Ca2LaInSi (space group I4mm) by HSE06 hybrid DFT => computed band gap E_g 0.0 eV